Simulation summary

- LiSr3Pd [Pnma, no. 62], (1 0 0) surface: r2SCAN surface energy σ 0.4 J m⁻²
- Sc6IrAg5 [Cmmm, no. 65], (0 1 0) surface: r2SCAN surface energy σ 1.2 J m⁻²
- ScRhSi [Pnma], (101) surface: r2SCAN surface energy σ 1.6 J m⁻²
- Ti2Nb2SiC3 [P63/mmc], (10-11) surface: r2SCAN surface energy σ 2.2 J m⁻²
- chalcopyrite ZnSiP2 [I-42d], (100) surface: r2SCAN surface energy σ 1.1 J m⁻²
- quadruple perovskite CaPd3V4O12, (2 1 1) surface: r2SCAN surface energy σ 0.8 J m⁻²
- Cu2GaTe3 [Cc, no. 9], (2 2 -1) surface: r2SCAN+rVV10 surface energy σ 0.6 J m⁻²
- Cu2ZnSiS4 [Pc], (032) surface: r2SCAN (remark: may be polar) surface energy σ 0.5 J m⁻²